Simulation summary

4H-SiC (P63mc), Sc on Si's site next to vanadium (V, which isn't a vacancy) on Si's site, in its lowest form at each charge
functional: HSE06
remark: its two charges lie on unlike sites or axes; not checked against measurements
transition level ε(0/−) measured from the VBM: 1.65 eV
shift per unit pressure of the (0/-1) defect level measured from the valence band edge, ET − EV: 14 meV/GPa
pressure coefficient of the depth of the (0/-1) charge transition level below the conduction band edge: -12 meV/GPa

low-density a-InGaZnO4 (ρ = 5.53 g/cm³), O atom (neighbours Zn at 1.91 Å (which has 4 O), In at 2.05 Å (4 O), In at 2.25 Å (6 O), In at 2.52 Å (6 O)), defect-free, quenched sample 6, 1 eV broadening, energy scale calibrated to ZnO's measured peak
functional: LAK with a full core hole on r2SCAN geometries
remark: such values missed their lab check; a learned potential made the glass
photon energy at which the O K-edge absorption cross section first reaches 0.25 Mb: 531.30 eV
O K-edge XAS intensity-weighted average energy (IWAE, 528–548 eV): 538.49 eV
X-ray absorption peak energy Ep (O K edge, 1st of 4 peaks): 533.3 eV
energy position of oxygen K-edge XANES peak 2 of 4: 535.0 eV
energy of the 3rd of 4 peaks in the O K-edge XAS spectrum: 541.8 eV
photon energy of the 4th of 4 absorption maxima at the oxygen K edge: 544.2 eV

monoclinic Ga2O3, defect pair of an O vacancy and substitutional Ti on the Ga site, on the Ga site with 6 O neighbours at a mean 2.00 Å and the O site with 4 Ga neighbours at a mean 2.01 Å, net spin 1 μB at charge +2 and 0 μB at charge +1, in a metastable form at charge +1
functional: r²SCAN
remark: one charge is never the lowest (negative U); it has rearranged away from the named sites; the pair isn't bound at some charges; such values missed their lab check
reorganisation energy λ for q = +2, starting at the q = +1 equilibrium geometry: 0.68 eV

hexagonal GaN, defect pair of a Ga vacancy and substitutional Be on the Ga site, net spin 1 μB at charge +1 and 0 μB at charge 0, in a metastable form at charge 0
functional: HISS
remark: the same atoms are lower as another defect
mass-weighted displacement ΔQ between charge states +1 and 0: 1.63 amu^½ Å
max. atomic displacement, +1/0: 0.13 Å

α-cristobalite SiO2(101) with 4.9 single silanols per nm², band of the umbrella of CH3 bonded to C (mixed with the C-C stretch of CH2 bonded to C and Ru; 4 modes per cell) at the reacting site after the step O-H* + Ru(EtCp)(dmpd) → O-Ru(dmpd)* + EtCpH (dmpd = 2,4-dimethylpentadienyl), 1.6 nm² cell
functional: PBEsol
remark: not checked against measurements; the product may have lower forms; rough, from few k-points
in-plane IR intensity per cell (x + y): 21 km/mol

the gas-phase reaction Ge(allyl)2 → Ge(allyl) + allyl
functional: a collision-limit estimate on CCSD(T)//PBE0-D3(BJ)
remark: not checked against measurements; the program warned about an electronic state
log10(k∞,max/s⁻¹) at 300 °C: 0.5

single Re adatom on β-Si3N4(10-10) with 4.5 NH2 and 4.5 NH per nm², unreacted with the surface
functional: HSE06+D3(BJ)//r2SCAN+rVV10
remark: the same calculation in r2SCAN+rVV10 missed its lab check
energy gain on adsorption of an isolated atom, E(slab) + E(free atom) − E(adatom/slab): 0.75 eV

gaseous B(vinyl)2, name: divinylboron
functional: binary-encounter-Bethe (BEB) theory on G0W0 levels//ωB97X-D3(BJ)
remark: not checked against measurements
electron energy E_max at peak ionization cross section: 68 eV

amorphous In-Ga-Zn oxide (In:Ga:Zn = 1:3:6), O atom (bonded to 1 In, 1 Ga and 1 Zn; 2.47 Å from the defect) at interstitial H (charge -1; as H on metal; nearest metals Zn at 1.6 Å, In at 2.2 Å, Zn at 2.6 Å, Ga at 2.7 Å and Ga at 3.1 Å)
functional: HSE06 on r2SCAN geometries
remark: such values missed their lab check; a learned potential made the glass; usually not the lowest form at this charge; includes a lasting rearrangement of the glass
¹⁷O quadrupole coupling constant (C_Q): 3.99 MHz

bilayer In2S3 in the α-In2Se3 structure, fourfold sides pointing away from the interface, on the sliding path from AbBcA BaCcB to AbBcA CbAaC stacking, under a vertical pressure of 1 GPa, sites lettered from the bottom, anions in capitals
functional: rev-vdW-DF2
remark: the same calculation in r2SCAN+rVV10 missed its lab check; a layer's own planes slip at some shifts, so it may keep its form only by symmetry
domain wall (DW) width (shear type, Frenkel-Kontorova estimate): 2.76 nm

w-AlN, defect pair of a H interstitial and substitutional Zn on the Al site, net spin 1 μB at charge +1 and 0 μB at charge 0
functional: HISS
remark: such values missed their lab check
vertical optical emission energy, conduction band to defect, charge +1 before capture: 5.33 eV
vertical optical transition energy for hole ionization at q = +1: 1.28 eV

ligand redistribution AlH(C2H5)(CH3)(g) + Zn(C2H5)2(g) → AlH(C2H5)2(g) + Zn(C2H5)(CH3)(g)
functional: collision-limit rate theory on PBE0-D3(BJ)//ωB97X-D3(BJ)
remark: not checked against measurements; no saddle was found, and the real rate may be far lower
log10 of the upper-bound bimolecular rate constant in cm³/(molecule·s) at 100 °C (high-pressure limit): -9.8
log10 of the upper-bound bimolecular rate constant in cm³/(molecule·s) at 200 °C (high-pressure limit): -9.8
log10 of the upper-bound bimolecular rate constant in cm³/(molecule·s) at 300 °C (high-pressure limit): -9.8
log10 of the upper-bound bimolecular rate constant in cm³/(molecule·s) at 400 °C (high-pressure limit): -9.7

gas-phase ion-pair formation e⁻ + Y(NH2)(OiPr)2 → Y(NH2)(OiPr)⁺ + OiPr⁻ + e⁻
functional: PBE0-D3(BJ)//ωB97X-D3(BJ)
remark: not checked against measurements
thermochemical threshold at 0 K: 8.42 eV

baddeleyite-type HfO2, substitutional Ir on the Hf site, charge +2, spin 3/2, about C1 symmetry, nucleus: Hf with 7 O at 2.02 to 2.40 Å, 3.39 Å from the atom with the most spin
functional: HSE06
remark: hardly checked against measurements for such a metal; the ground state is unsure; the isotropic part lacks core polarization
¹⁷⁷Hf HFC principal value Aii (lowest in magnitude): 4.36 MHz
principal component of A(¹⁷⁷Hf) with the second-largest magnitude: 4.73 MHz
¹⁷⁷Hf HFC principal value Aii (greatest in magnitude): 6.45 MHz

bond-cleaving attack of water, assisted by H3PO4, on the Si–O bond of the SiON cluster model SiF3-OSi(NH2)3 in the aqueous phase, 3 further explicit waters, etchant at 1 mol/L, an alternative to the lowest path found, associative path
functional: ωB97M-V/SMD//B3LYP-D4
remark: this method missed its lab check; rough, as a constrained structure stands in for a saddle
Gibbs free energy barrier at 25 °C (largest rise from the reactants or any preceding minimum): 44.8 kJ/mol

reaction SiH4* → SiH3* + H* on Si-terminated NiSi2(111) precovered with 5.2 CH2CHCH2 per nm², 1.15 nm² cell
functional: RPBE//rev-vdW-DF2
remark: not checked against measurements; the surface itself rearranges; the layer has a lower arrangement that the search missed; the search may have missed a lower arrangement of the layer
ΔE of reaction with adsorbates at infinite separation: 0.09 eV